Calculated properties

## Ag5Zn (P-6m2)
DFT-HSE06 results
frequency of the lowest Γ-point optical mode (negative values denote imaginary frequencies): 37.91 cm^-1

## CaMgAu2Sn (I-4m2), on the lattice of SrMgAu2Sn
TPSS results
density of states within about 0.2 eV of the Fermi energy: 0.520 states/eV per atom

## TaMo4 (R-3m)
DFT-PBEsol results
calculated Eg: 0.00 eV

## Ru4Zn2SnGe (P4/mmm), on the lattice of Ru4Zn2GaGe
DFT-PBEsol results
room-temperature resistivity: 12.8 μΩ·cm

## HfZr2TiO8 (P-42m), +1% biaxial strain in the (100) plane, other dimensions held
G0W0+BSE results
binding energy Eb of the lowest-energy direct exciton: 0.622 eV
energy of the first bright exciton: 4.750 eV
n(589 nm) with excitonic effects: 2.314

## Zr2N2O (I4/mmm)
DFT-PBEsol results
remark: without LO-TO splitting
highest Γ-point phonon frequency: 753 cm^-1

## Al3PAsSb (Cm)
SevenNet-0 (machine-learned potential) results
formation energy: -0.40 eV per atom

## HfZrTiSe5S (Cm)
HSE06+D3(BJ) results
V/N: 22.4 Å³ per atom